Calculations on an O atom (bonded to 3 Al at 1.77 to 1.83 Å; 4.8 Å into the amorphous Al2O3 from the interface at the C face (000-1) of 4H-SiC) in a stack of 4H-SiC(0001) with an overlayer of Al2O3 with HSE06 ΔSCF (remark: atoms' shifts narrowly missed their lab check; one small model of the interface) yield an O 1s core-level shift with respect to the mean binding energy in the a-Al2O3 interior of 0.66 eV.